## MgAgInSe2S (P1), ordering with P1 symmetry, 56% of pairs unlike
MGGAC results
theoretical band gap: 1.42 eV

## Co3Sb (Pm-3m)
GGA-PBEsol results
theoretical band gap: 0.00 eV